HSE06 with spin-orbit coupling where it matters, at 300 K run on TaIO5 in Pm, no. 6 finished: n-type DOS effective mass md* at the HSE06 level = 0.87 m0
DFT (r2SCAN) run on Ga19Ca5Si in I4, no. 79, (211) facet finished: specific surface energy = 0.72 J m⁻²